Simulation summary

A Be-on-Co substitution (Be_Co) in inverse Heusler Fe2CoGe (substitution level 1/8) was studied in r2SCAN, where its energy of substitution equals 0.62 eV.
A C-on-N substitution (C_N) in zinc-blende boron nitride (substitution level 1/27) was studied in r2SCAN, where its energy of substitution equals 4.72 eV.
Ag substituting for Ir in NbIr (space group P4/mmm) (1 in 16) was studied in SevenNet-l3i5 (machine-learned potential), where its energy of substitution equals 2.01 eV.
A Ru-on-Rh substitution (Ru_Rh) in MnRhP (space group P31m, no. 157) (substitution level 1/9) was studied in AM05 (remark: doubtful: it includes the strain energy of another functional's geometry), where its energy of substitution equals 0.45 eV.
A Pb-on-In substitution (Pb_In) (next to 1 As and 3 P) in In2Ga4PAs5 (space group P3m1, no. 156) (substitution level 1/8) was studied in PBEsol+D3 (remark: doubtful: it includes the strain energy of another functional's geometry), where its energy of substitution equals 1.37 eV.
A Zn-on-Ti substitution (Zn_Ti) in β-dialuminium titanium pentaoxide (space group Cmcm, no. 63) (substitution level 1/6) was studied in vdW-DF2 (remark: doubtful: it includes the strain energy of another functional's geometry), where its energy of substitution equals 8.92 eV.
Al substituting for B in BaSb2B2O7 (space group R32) (1 in 6) was studied in HSE06 (remark: doubtful: the cell isn't fully relaxed), where its energy of substitution equals -1.47 eV.
A Zn-on-Al substitution (Zn_Al) (site 2 of 4) in Hf3NbAl8 (space group Cm, no. 8) (substitution level 1/24) was studied in r2SCAN, where its energy of substitution equals -0.23 eV.
A W-on-Si substitution (W_Si) in B2 ruthenium monosilicide (substitution level 1/16) was studied in WC (remark: doubtful: it includes the strain energy of another functional's geometry), where its energy of substitution equals 2.96 eV.
A Se-on-Ta substitution (Se_Ta) in B-ditantalum pentoxide (space group C2/c, no. 15) (substitution level 1/12) was studied in r2SCAN, where its energy of substitution equals 10.14 eV.
Within BEEF-vdW, a N-on-C substitution (N_C) (next to 4 Ge) in Ge6Si5C3 (space group Cm, no. 8) (substitution level 1/6) (remark: doubtful: it includes the strain energy of another functional's geometry) is found to have an energy of substitution of -0.14 eV.
An I-on-S substitution (I_S) (site 2 of 2) in Y4CSeS2 (space group P2/m, no. 10) (substitution level 1/8) was studied in LDA (remark: doubtful: it includes the strain energy of another functional's geometry), where its energy of substitution equals 1.76 eV.
Within PET-OMAD-S (machine-learned potential), a Hg-on-Ga substitution (Hg_Ga) (next to 1 Ga and 3 Ir) in Sc3IrGa3 (space group C2/m, no. 12) (substitution level 1/18) (remark: doubtful: it relaxed to a cell whose proportions differ from the given one's by over 8%) is found to have an energy of substitution of 0.96 eV.
A B-on-C substitution (B_C) (site 4 of 5) in Ti3VWC5 (space group R3m, no. 160) (substitution level 1/20) was studied in HSE06, where its energy of substitution equals -0.61 eV.
Within r2SCAN+rVV10, a Li-on-Cu substitution (Li_Cu) in a sheet of CuGeO3 (copper metagermanate) (substitution level 1/6) (remark: doubtful: it includes the strain energy of another functional's geometry) is found to have an energy of substitution of -1.82 eV.
Ge substituting for Bi in Sc2SbBi (space group Pbcm) (1 in 8) was studied in LDA (remark: doubtful: it includes the strain energy of another functional's geometry), where its energy of substitution equals 0.65 eV.
Within PET-OMAD-S+D3(BJ) (machine-learned potential), a Na-on-Mg substitution (Na_Mg) in Ba2MgAl2As4 (space group P-1, no. 2) (substitution level 1/4) is found to have an energy of substitution of 0.73 eV.
Within BEEF-vdW, a Ge-on-P substitution (Ge_P) (next to 4 Al) in In3Al3P2As4 (space group P3m1, no. 156) (substitution level 1/6) (remark: doubtful: it includes the strain energy of another functional's geometry) is found to have an energy of substitution of 1.71 eV.
A Cd-on-Al substitution (Cd_Al) in C11b Cr2Al (space group I4/mmm, no. 139) (substitution level 1/9) was studied in HSE06, where its energy of substitution equals 2.18 eV.
Within PBEsol, a Pb-on-Sc substitution (Pb_Sc) (site 2 of 2) in Sc4In2AlN7 (space group C2/m, no. 12) (substitution level 1/8) is found to have an energy of substitution of 7.21 eV.
Within PBEsol, a Sb-on-As substitution (Sb_As) (next to 1 Al, 1 Ga and 2 In) in InGaAlAs3 (space group C2, no. 5) (substitution level 1/18) is found to have an energy of substitution of 0.61 eV.
A Sb-on-Fe substitution (Sb_Fe) in BaLa2FeS5 (space group I4/mcm, no. 140) (substitution level 1/4) was studied in HSE06, where its energy of substitution equals 3.39 eV.
A Mg-on-In substitution (Mg_In) in fluorite-type PtIn2 (substitution level 1/16) was studied in r2SCAN, where its energy of substitution equals -0.32 eV.
Within HSE06, an I-on-Se substitution (I_Se) in Be2SeTe (space group I-42d, no. 122) (substitution level 1/16) (remark: doubtful) is found to have an energy of substitution of 3.26 eV.